HfNiBi (space group F-43m), (111) surface by the study of adsorption in HSE06 (starting from r²SCAN's structures) → adsorption energy of H by HSE06 -0.864 eV
Ta2Co (space group I4/mcm) by r²SCAN+rVV10 → energy of formation -0.18 eV per atom